DFT results

According to r²SCAN, Ti4GeSi3 (space group P2_1/m) has a magnetic moment of 0.00 μB/atom.
According to r²SCAN, Mn17Fe12 (space group I-43m) has a bulk modulus of 95 GPa.